[r2SCAN+rVV10] Ir 3-atom cluster on dimerized Si(100)-(2×1) carrying a single Cl on every dimer atom, best structure found, including reacted configurations (remark: this method missed its lab check; an atom lies within the surface; may include a change of the surface itself; includes the cost of raising sunken adatoms to the surface; it reacts with the surface, and a lower structure may well be missing): binding energy per atom against isolated adatoms (positive if bound) = 0.49 eV
[r2SCAN+rVV10] 6-atom In cluster on Ru(0001), with a full layer of H in fcc hollows, best structure from the search, no reaction with the substrate (remark: this method missed its lab check; a larger cell may hold a lower, longer shape): binding energy per atom against isolated adatoms (positive if bound) = 0.05 eV, energy to detach one atom as an isolated adatom = -0.05 eV, binding energy per atom against free atoms (positive if bound) = 2.61 eV, energy to split into adsorbed clusters of 4 and 2 atoms = 0.03 eV, energy to split into adsorbed clusters of 3 and 3 atoms = 0.00 eV
[r2SCAN+rVV10] a 2-atom Cu cluster on chlorinated monoclinic HfO2(-111), with 2.3 terminal Cl and 6.9 bridging Cl per nm², lowest form found, including any reaction with the surface (remark: this method missed its lab check; it reacts with the surface, and a lower structure may well be missing): binding energy per atom against isolated adatoms (positive if bound) = 0.08 eV, energy per atom relative to the bulk metal = 2.02 eV, binding energy per atom against free atoms (positive if bound) = 2.12 eV
[r2SCAN+rVV10] Cu4 cluster on a (101)-oriented α-cristobalite SiO2 substrate with an areal density of 4.9 Si-CH3/nm², best structure from the search, no reaction with the substrate (remark: this method missed its lab check): binding energy per atom against isolated adatoms (positive if bound) = 1.56 eV, energy to detach one atom as an isolated adatom = 2.45 eV, energy per atom relative to the bulk metal = 2.10 eV, binding energy per atom against free atoms (positive if bound) = 2.04 eV, energy to split into adsorbed clusters of 2 and 2 atoms = 1.62 eV
[rev-vdW-DF2] supported Zn_2 cluster on bare α-Al2O3(0001), best structure from the search, no reaction with the substrate (remark: the same calculation in r2SCAN+rVV10 missed its lab check; may include a change of the surface itself; a much lower form may have been missed; a cluster changed between flat and heaped in this method): binding energy per atom against isolated adatoms (positive if bound) = 0.04 eV, energy to detach one atom as an isolated adatom = 0.08 eV, energy per atom relative to the bulk metal = 0.75 eV, binding energy per atom against free atoms (positive if bound) = 0.35 eV
[r2SCAN+rVV10] a 3-atom Fe cluster on graphene, lowest form found, unreacted with the surface (remark: this method missed its lab check): binding energy per atom against isolated adatoms (positive if bound) = 1.26 eV, energy to detach one atom as an isolated adatom = 2.23 eV, energy per atom relative to the bulk metal = 2.98 eV, binding energy per atom against free atoms (positive if bound) = 1.91 eV
[r2SCAN+rVV10] Cu6 cluster adsorbed on clean GaN(10-10), best structure from the search, no reaction with the substrate (remark: this method missed its lab check): binding energy per atom against isolated adatoms (positive if bound) = 0.75 eV, energy to detach one atom as an isolated adatom = 1.10 eV, energy per atom relative to the bulk metal = 0.85 eV, binding energy per atom against free atoms (positive if bound) = 3.29 eV, energy to split into adsorbed clusters of 4 and 2 atoms = 1.42 eV, energy to split into adsorbed clusters of 3 and 3 atoms = 1.14 eV
[RPBE] cluster of 6 Ag atoms on Ag(111), best structure from the search, no reaction with the substrate (remark: the same calculation in r2SCAN+rVV10 missed its lab check): binding energy per atom against isolated adatoms (positive if bound) = 0.18 eV, energy to detach one atom as an isolated adatom = 0.28 eV, energy per atom relative to the bulk metal = 0.30 eV, binding energy per atom against free atoms (positive if bound) = 1.72 eV, energy to split into adsorbed clusters of 4 and 2 atoms = 0.51 eV, energy to split into adsorbed clusters of 3 and 3 atoms = 0.64 eV